Calculated properties

## ZnHgSSe (P3m1)
PBEsol results
remark: doubtful: the gap is so narrow that the bands may be inverted
mean electron mass: 0.04 m_e

## MgC2 (P42/mnm), -1.5% biaxial strain in the (100) plane
PBEsol results
mean electron mass: 0.43 m_e

## ZnS (P63mc), under 10 GPa
PBEsol results
mean electron mass: 0.19 m_e
measured: ZnS (phase not stated) at ambient pressure: electron mass 0.28 m_e (300 K)

## CuFeBr2I2 (P1), +1% biaxial strain in the (010) plane
r2SCAN+rVV10 results
remark: doubtful: it relaxed to a cell whose proportions differ from the given one's by over 8%
mean electron mass: 4.83 m_e

## Ga5Al3Se7S (P3m1), under 1 GPa
r²SCAN results
mean electron mass: 0.60 m_e

## Rb2CdZnF6 (Fm-3m)
HLE16 results
mean electron mass: 0.58 m_e

## MgNi2O3 (C2/m)
PBEsol results
remark: doubtful
mean electron mass: 1.09 m_e

## BaTiSn2O6 (P4mm)
HSE06 results
remark: doubtful
mean electron mass: 0.74 m_e